When tetragonal LuSeF in P4/nmm is calculated with DFT (r2SCAN), the heat of formation is -3.04 eV/atom.
We ran r2SCAN+rVV10 on FePSe3 in R-3 and found that its heat of formation is -0.26 eV/atom.
We ran r2SCAN+rVV10 on hexagonal TlYTe2 in P63/mmc and found that its heat of formation is -1.24 eV/atom.
When monoclinic Na2ZrS3 in C2/m is calculated with DFT (r2SCAN), the heat of formation is -1.72 eV/atom.
We ran r2SCAN+rVV10 on monoclinic K3Mg2B11P14 in P21 and found that its heat of formation is -0.53 eV/atom.
When orthorhombic WP2 (tungsten diphosphide) in Cmc21 is calculated with DFT (PBE), the heat of formation is -0.41 eV/atom.
We ran DFT (r2SCAN) on trigonal HfIrGe in P31m (treated as non-magnetic) and found that its heat of formation is -0.89 eV/atom.
As measured, NaBF4 (Cmcm) has a formation enthalpy of -1843.5 kJ/mol (298 K). When tetragonal NaBF4 (sodium tetrafluoroborate) in I41/a is calculated with DFT (r2SCAN), the heat of formation is -3.16 eV/atom.
When CaFe2HgAs2 in P4mm is calculated with DFT (r2SCAN), the heat of formation is -0.43 eV/atom.
We ran DFT (r2SCAN) on tetragonal Ca4AuHgCd2 in P4/mmm and found that its heat of formation is -0.54 eV/atom.
We ran DFT (r2SCAN) on Au3Al4 in I4/mmm and found that its heat of formation is -0.36 eV/atom.
We ran DFT (r2SCAN) on cubic KRhSn3 in Pm-3m and found that its heat of formation is 0.00 eV/atom.
When orthorhombic La3Ag4Sn4 in Immm is calculated with DFT (r2SCAN), the heat of formation is -0.65 eV/atom.
When rhombohedral Rb2K2Au9 in R-3m is calculated with DFT (r2SCAN), the heat of formation is -0.30 eV/atom.
When Mn2PtTe3I2 in P-3m1 is calculated with r2SCAN+rVV10, the heat of formation is -0.59 eV/atom.
When tetragonal Pd2AlSi2 in I4/mmm is calculated with DFT (r2SCAN), the heat of formation is -0.19 eV/atom.